DFT results

Ru(acac)3* → Ru(acac)2* + acac* on NH-modified Ru(10-15) (NH coverage 5.9 nm⁻²), 1.69 nm² cell, acac: acetylacetonate; harmonic transition-state theory on rev-vdW-DF2 (remark: this method missed its lab check on clean surfaces' barriers; the layer rearranges into a higher form than its reference, and a lower one may exist; the search may have missed a lower arrangement of the layer; may be too fast, as any rise to the separated fragments isn't counted); log10 of the forward rate constant in s⁻¹ (200 °C) 9.4; log10 of the forward rate constant in s⁻¹ (300 °C) 10.1; log10 of the forward rate constant in s⁻¹ (400 °C) 10.5; log10 of the reaction probability per collision from the gas (300 °C, if the layer doesn't block it) 0.0
melt-quenched amorphous InGaZnO4 (quench rate 3 K/ps), O atom (of a hydroxyl; neighbours Zn at 1.90 Å (which has 4 O), Zn at 1.95 Å (4 O), Zn at 2.03 Å (5 O); H at 1.032 Å; 1.03 Å from the defect) at interstitial H (charge +1; as a hydroxyl; nearest metals Zn at 2.3 Å, Zn at 2.4 Å, Zn at 2.5 Å, Ga at 2.6 Å and In at 2.9 Å), spectral broadening 1 eV, measured ZnO peak used as the energy calibration standard; LAK with a full core hole on r²SCAN geometries (remark: such values missed their lab check; a learned potential made the glass; includes a lasting rearrangement of the glass); onset of the O K-edge absorption (where the cross-section reaches 0.25 Mb) 533.58 eV; centroid of the O K-edge absorption (over 528 to 548 eV) 540.02 eV; peak energy of the O K-edge absorption (1st of 4 peaks) 538.1 eV; peak energy of the O K-edge absorption (2nd of 4 peaks) 540.2 eV; peak energy of the O K-edge absorption (3rd of 4 peaks) 541.6 eV; peak energy of the O K-edge absorption (4th of 4 peaks) 545.8 eV
near-interfacial O_i defect in an a-Al2O3/a-In3GaZn2O8 stack, 2.7 Å into the amorphous In3GaZn2O8 from interface 1, bonded to 1 In + 1 O + 1 Zn at charge +1, bonded to 2 Ga + 1 In at charge -2; HSE06 (remark: one site in one model; the glass itself may hold the carrier; the defect moves or rebonds away from this site; not converged with the cell's size; its depth differs with its charge; this method missed its lab check); transition level above valence band of amorphous In3GaZn2O8 (+1/0) 1.39 eV; transition level below conduction band of amorphous In3GaZn2O8 (+1/0) 0.87 eV; transition level above valence band of amorphous Al2O3 (+1/0) 1.22 eV; transition level below conduction band of amorphous Al2O3 (+1/0) 4.21 eV
free-standing 2H-WSe2 monolayer with Pb at the W site; r²SCAN+rVV10+SOC (remark: such values missed their lab check); transition level above valence band (-1/-2) 1.55 eV; transition level below conduction band (-1/-2) -0.14 eV; transition level relative to the vacuum level (-1/-2) -3.54 eV